DFT results

## PbO, sheet, -3% uniaxial strain in its plane, at right angles to a shortest lattice vector
PBE results
average nearest-neighbor distance ⟨d$_{NN}$⟩: 2.334 angstrom
separation of the outermost nuclei along the surface normal: 2.391 angstrom
shortest bond length from Pb to its first coordination sphere: 2.334 angstrom
longest Pb bond length in the first coordination shell: 2.371 angstrom
resulting in-plane strain in the transverse direction: 3.045 %

## Re$_{4}$S$_{3}$Se$_{3}$Te$_{2}$ [P3m1, trigonal], same cell size and shape as W$_{4}$S$_{3}$Se$_{3}$Te$_{2}$
rev-vdW-DF2 results
average nearest-neighbor distance ⟨d$_{NN}$⟩: 2.510 angstrom
average Re-site bond length (6 nearest neighbors): 2.540 angstrom

## GaInPSb [P3m1, trigonal], same cell size and shape as InAlPSb
PBE results
average nearest-neighbor distance ⟨d$_{NN}$⟩: 2.520 angstrom
average Ga-site bond length (4 nearest neighbors): 2.595 angstrom

## AlP [P63mc], on the lattice of AlAs
PBEsol results
average nearest-neighbor distance ⟨d$_{NN}$⟩: 2.455 angstrom
average P-site bond length (4 nearest neighbors): 2.459 angstrom

## Heusler GaNi$_{2}$Ti [Fm-3m, cubic], same cell size and shape as TiNi$_{2}$Al
r2SCAN results
average nearest-neighbor distance ⟨d$_{NN}$⟩: 2.532 angstrom
average Ga-site bond length (8 nearest neighbors): 2.532 angstrom

## HfO2, sheet
PBE results
average nearest-neighbor distance ⟨d$_{NN}$⟩: 2.106 angstrom
separation of the outermost nuclei along the surface normal: 1.929 angstrom
unit cell dimension a: 3.244 angstrom
average O-site bond length (3 nearest neighbors): 2.106 angstrom

## BSb (boron antimonide), ultrathin sheet
PBEsol results
average nearest-neighbor distance ⟨d$_{NN}$⟩: 2.137 angstrom
separation of the outermost nuclei along the surface normal: 0.000 angstrom
unit cell dimension a: 3.702 angstrom
average Sb-site bond length (3 nearest neighbors): 2.137 angstrom

## LiFeF3 [Cmc21], +2.4% biaxial strain in the (001) plane, other dimensions held
LDA results
average nearest-neighbor distance ⟨d$_{NN}$⟩: 1.939 angstrom
shortest bond length from F to its first coordination sphere: 1.881 angstrom
longest F bond length in the first coordination shell: 2.124 angstrom